Simulation summary

Task: estimate the HSE06 result for MnPS4 (C2/m).
Answer: largest spin moment on one atom 3.841 μB